Calculated properties

1. Sr8Bi5Cl in I-4: r2SCAN+rVV10 density-of-states mass of conduction electrons 0.15 m₀, effective DOS N_c (T = 300 K) 1.4e+18 cm^-3, energy separation to the next conduction band 0.67 eV, effective mass of holes 0.53 m₀, density-of-states mass m_d* for holes 0.87 m₀, effective valence band density of states (300 K) 2.1e+19 cm^-3
2. Na2LaReN4 in Pmn21: r2SCAN+SOC spin-orbit-induced spin splitting in the valence band 2 meV, CB spin splitting 84 meV